Calculated properties

hydroxylated α-quartz SiO2(0001) (9.7 geminal silanols/nm²), etch step (*O)2SiCl2 + HCl(g) + H2O(g) → (*O)SiCl3 + *OH + H2O(g) (HCl breaking the Si-O back bond, with H2O as the proton's relay), 1.44 nm² slab model
functional: r2SCAN+rVV10
remark: this method missed its lab check on barriers; a lower path may exist; a proton is already shared or passed in the adsorbed state
E_act (adsorbed reactants → TS): 2.08 eV